Formula & Symmetry & Case & Theory & Remark & Result \\
\hline
perovskite SrTiO3 with 4 Ca for Sr in 8 formula units & - & one quasi-random cell, (001) film clamped to the lattice of SrVO3, space group Pm & PBEsol & not checked against measurements; for one orientation of the dopants & mean in-plane stress (positive if tensile) -3.3 GPa; imposed biaxial strain (positive if tensile) -1.36 % \\
In-Ga-Zn oxide (amorphous, 10:1:1 metal atomic ratio) & - & O atom (bonded to 2 In and 2 Ga; 3.54 Å from the defect) at interstitial H (charge -1; as a hydroxyl; nearest metals In at 2.6 Å, In at 2.7 Å, In at 2.7 Å, In at 2.8 Å and In at 2.9 Å) & r2SCAN & such values missed their lab check; a learned potential made the glass; it may ionize in a larger cell; metals trap two of the electrons, and in HSE06 such forms are almost never as stable as charge +1 & quadrupole coupling C_Q of ¹⁷O 1.73 MHz; field-gradient asymmetry η 0.51 \\
conversion of CH* + O* to OH* + C* on the Mo(321) slab & - & - & harmonic transition-state theory on optB88-vdW//rev-vdW-DF2 & the same calculation in rev-vdW-DF2 missed its lab check on barriers & log10 of the forward rate constant in s⁻¹ (200 °C, per site at unit coverages) 0.1; log10 of the forward rate constant in s⁻¹ (300 °C, per site at unit coverages) 2.4; log10 of the forward rate constant in s⁻¹ (400 °C, per site at unit coverages) 4.0; log10 of the backward rate constant in s⁻¹ (300 °C, per site at unit coverages) 7.7 \\
glassy InGaZnO4 & - & O atom (neighbours Ga at 1.91 Å (which has 3 O), Zn at 2.02 Å (4 O), Zn at 2.07 Å (4 O), Zn at 2.08 Å (4 O); 2.74 Å from the defect) at an O vacancy (charge 0; the missing O was bonded to 2 Ga and 1 Zn; nearest metals Ga at 1.4 Å, Ga at 1.5 Å, Zn at 2.8 Å, In at 2.9 Å and In at 3.4 Å), 1 eV broadening, energies calibrated against the measured ZnO peak & r2SCAN with half a core hole & such values missed their lab check; a learned potential made the glass; includes a lasting rearrangement of the glass & onset of the O K-edge absorption (where the cross-section reaches 0.25 Mb) 531.87 eV; centroid of the O K-edge absorption (over 528 to 548 eV) 538.77 eV; peak energy of the O K-edge absorption (1st of 3 peaks) 534.4 eV; peak energy of the O K-edge absorption (2nd of 3 peaks) 537.8 eV; peak energy of the O K-edge absorption (3rd of 3 peaks) 545.8 eV \\
gaseous As(OH)3⁺ & - & doublet, cation of: trihydroxyarsine & ωB97X-D3(BJ) & - & zero-point energy 1.120 eV; lowest harmonic wavenumber 202 cm-1; highest harmonic wavenumber 3768 cm-1 \\
zinc-blende gallium monoarsenide & - & Rh atom occupying a Ga lattice site & r2SCAN & the spin is unsure & unpaired electrons (charge +1) 1; unpaired electrons (charge 0) 0.0; unpaired electrons (charge -1) 1; local moment on the Rh atom (charge +1, in its PAW sphere) 0.44 μB; local moment on the Rh atom (charge -1, in its PAW sphere) 0.49 μB \\
the gas-phase dissociation Hf(SH)3 → Hf(SH)2 + SH & - & - & ωB97M-V//ωB97X-D3(BJ) & not checked against measurements & bond dissociation energy at 0 K 3.80 eV \\
In-Ga-Zn oxide (amorphous, 1:3:2 metal atomic ratio) & - & O atom (neighbours Ga at 1.83 Å (which has 3 O), Zn at 1.89 Å (4 O), Zn at 2.08 Å (4 O); 2.8 Å from the defect) at an O vacancy holding two H (charge 0; as two H on metals; the missing O was bonded to 2 Ga and 1 Zn; nearest metals Ga at 1.7 Å, Zn at 2.0 Å, Ga at 2.0 Å, Ga at 3.1 Å and In at 3.4 Å) & r2SCAN & such values missed their lab check; a learned potential made the glass & quadrupole coupling C_Q of ¹⁷O 3.56 MHz; field-gradient asymmetry η 0.40 \\
cubic AlLa3 & Pm-3m & DFT-r2SCAN optimised crystal structure & PBEsol + Boltzmann transport with a constant mean free path & the same calculation in r2SCAN missed its lab check; the lattice has imaginary phonons at 295 K in one or more functionals & ordinary weak-field Hall coefficient at 295 K (negative if electron-like) -0.721 ×10⁻¹⁰ m³/C \\
Br atom transfer from adsorbed TiBr3 to the Al-terminated Al3Ti(110) surface, leaving TiBr2* & - & - & harmonic transition-state theory on optB88-vdW//rev-vdW-DF2 & the same calculation in rev-vdW-DF2 missed its lab check on barriers; the program warned about an electronic state; no saddle was found on the path & log10 of the forward rate constant in s⁻¹ (200 °C) 10.6; log10 of the forward rate constant in s⁻¹ (300 °C) 11.2; log10 of the forward rate constant in s⁻¹ (400 °C) 11.6 \\
gas-phase dissociative electron attachment e⁻ + MeCHO → CH3CO⁻ + H & - & parent molecule: acetaldehyde & CCSD(T)//ωB97X-D3(BJ) & not checked against measurements & thermochemical threshold energy at 0 K 3.34 eV \\
bare Co(0001) & - & Mo atom (in Cl2MoO; bonded to O and 2 Cl, and to 2 Co of the surface) of the adsorbed product of the step MoO2Cl2 → MoOCl2* + O*, coverage 1.19 per nm² & PBEsol ΔSCF on r2SCAN+rVV10 geometries & not checked against measurements; the product may have lower forms; about the mean of a spin-split line; less sure for a transition metal in a compound & core-level Mo 3d5/2 binding-energy shift (relative to Mo bonded to 2 O and 2 Cl in gaseous MoO2Cl2, after adding the adsorbate-free surface's work function) -5.16 eV \\
cubic elemental ruthenium & Fm-3m & Te_Ru at the (111) intrinsic stacking fault & PBEsol on rescaled r2SCAN geometries (VASP) & not checked against measurements; the reference site may not be converged & segregation energy (on the site nearest the fault plane, negative if bound) 0.810 eV; segregation energy (on the lowest site near the fault, negative if bound) -0.027 eV \\
free-standing (011) slab of monoclinic (P21/c) Hf0.5Zr0.5O2 with 8 cation layers & - & alternating Hf and Zr planes, 4 H2O adsorbed per 38 Å² cell on each surface & r2SCAN+rVV10 & not checked against measurements; some molecules are loosely bound and turn easily; sensitive to the arrangement of H & effective coordination number in cation layer 1 (counted from the face with the higher vacuum level) 6.6; effective coordination number in cation layer 2 (counted from the face with the higher vacuum level) 6.7; effective coordination number in cation layer 3 (counted from the face with the higher vacuum level) 6.7; effective coordination number in cation layer 4 (counted from the face with the higher vacuum level) 6.7; effective coordination number in cation layer 5 (counted from the face with the higher vacuum level) 6.7; effective coordination number in cation layer 6 (counted from the face with the higher vacuum level) 6.7 \\
hexagonal carborundum & P63mc & single Shockley stacking fault (1SSF) (3,1) on the (0001) plane, polytype 4H, Zhdanov indices towards the silicon face, free hole carrier density 10×10²⁰ cm^-3 & LDA on r2SCAN geometries & not checked against measurements & fault energy 16.8 mJ/m² \\
amorphous SiO2 with 4.1 OH per nm² & - & etch step (*O)2SiF2 + FNO(g) → (*O)SiF3 + *ONO (FNO breaking the Si-O back bond; once the site has reacted with 1 HF), at the Si that starts bonded to F at 1.57, F at 1.58, O at 1.60 and O at 1.61 Å, whose 1.61 Å bond breaks, 1.45 nm² cell & transition-state theory on HSE06-D3(BJ)//r2SCAN+rVV10 with a ωB97M-V cluster correction & r2SCAN+rVV10 missed its lab check on barriers; a lower path may exist; one patch of a glass that a learned potential made; one site of one small amorphous model; the surface is metastable, as it has a lower form & log10 of the rate of crossing the barrier in s⁻¹ (from the gas at 1 Torr, per free site, 25 °C) -0.6; log10 of the rate of crossing the barrier in s⁻¹ (from the gas at 1 Torr, per free site, 250 °C) 0.2; log10 of the rate of crossing the barrier in s⁻¹ (from the gas at 1 Torr, per free site, 600 °C) 0.9; log10 of the rate constant of crossing the barrier in s⁻¹ (from the adsorbed state, 25 °C) 3.4; log10 of the rate constant of crossing the barrier in s⁻¹ (from the adsorbed state, 250 °C) 6.8; log10 of the rate constant of crossing the barrier in s⁻¹ (from the adsorbed state, 600 °C) 8.6 \\
the aqueous cleavage of the Si-O bond of Si(OH)2-O in the ring Si(OH)2O(Si(OH)2O)2 (a cluster model of strained SiO2) by HF with H3O⁺ & - & 3 further explicit waters, etchant at 1 mol/L, its parts already together, associative path & r2SCAN-D4/SMD//B3LYP-D4 & this method missed its lab check; in ωB97M-V/SMD it lies below a neighboring minimum, so is no barrier from that side & Gibbs energy of the second transition state relative to the separated reactants (H transfer, 25 °C) 29.7 kJ/mol \\
In-Ga-Zn oxide (amorphous, 1:4:1 metal atomic ratio) & - & O atom (neighbours Ga at 1.85 Å (which has 5 O), Ga at 1.93 Å (6 O), In at 2.31 Å (5 O); 2.59 Å from the defect) at interstitial H (charge -1; as H on metal; nearest metals In at 1.9 Å, In at 2.0 Å, Zn at 2.8 Å, In at 2.9 Å and Ga at 3.2 Å) & HSE06 on r2SCAN geometries & such values missed their lab check; a learned potential made the glass; usually not the lowest form at this charge & quadrupole coupling C_Q of ¹⁷O -4.93 MHz; field-gradient asymmetry η 0.70 \\
In-Ga-Zn oxide (amorphous, 3:1:2 metal atomic ratio) & - & O atom (bonded to 1 In, 1 Ga and 2 Zn; 3.41 Å from the defect) at an O vacancy holding two H (charge 0; as two H on metals; the missing O was bonded to 2 In and 1 Ga; nearest metals Ga at 1.8 Å, In at 2.1 Å, In at 2.4 Å, Ga at 3.4 Å and Zn at 3.5 Å) & r2SCAN & not checked against measurements; a learned potential made the glass; with the core hole its sign may differ & initial-state O 1s binding-energy shift (relative to its element's mean in the defect-free film) 0.14 eV; initial-state O 1s binding-energy shift (relative to the same atom without the defect) -0.13 eV \\
gas-phase reaction SiH2Cl2 → SiHCl2 + H & - & - & r2SCAN-D4//PBE0-D3(BJ) & not checked against measurements & reaction enthalpy at 298 K 362.7 kJ/mol \\
Ir(111) surface, no adsorbates or surface termination groups & - & reaction NMe2* → MeN=CH2* + H* (ligand's decomposition on a metal; following HNMe2 → NMe2* + H), lateral cell area of 1.02 nm² & r2SCAN+rVV10 & - & activation barrier 0.38 eV; reverse barrier 0.74 eV \\
the gas-phase dissociative electron attachment e⁻ + SiF(OH) → SiF + OH⁻ & - & - & ωB97M-V//ωB97X-D3(BJ) & not checked against measurements & thermochemical threshold energy at 0 K 3.85 eV \\
cubic yttrium sesquioxide & Ia-3 & Al atom occupying an Y lattice site, charge state 0, at the Y site coordinated by 6 O at 2.25–2.33 Å & r2SCAN & such values missed their lab check, which had only other elements & initial-state Y 3d binding-energy shift from the perfect crystal (mean over 2 atoms 3.5 Å from the defect's centre) -0.15 eV; initial-state Y 3d binding-energy shift from the perfect crystal (mean over 2 atoms 3.6 Å from the defect's centre) 0.08 eV; initial-state Y 3d binding-energy shift from the perfect crystal (mean over 2 atoms 3.7 Å from the defect's centre) -0.05 eV; initial-state Y 3d binding-energy shift from the perfect crystal (mean over 3 atoms 3.8 Å from the defect's centre) 0.12 eV; initial-state Y 3d binding-energy shift from the perfect crystal (mean over 2 atoms 3.9 Å from the defect's centre) 0.32 eV \\
cubic nickel monoaluminide & Pm-3m & V_Ni–B complex, B coordinated by 8 Al and 6 Ni & PBEsol on rescaled r2SCAN geometries & not checked against measurements & binding energy of interstitial B to the vacancy (positive if they attract, without zero-point energy) 1.26 eV; binding energy of interstitial B to the vacancy (positive if they attract, with zero-point energy from r2SCAN) 1.34 eV \\